Calculated properties

With HSE12s+SOC, we obtain for Mg4PdTl (I422) a D(E) averaged from about 0.2 eV below to about 0.2 eV above E_F of 0.300 states/eV per atom.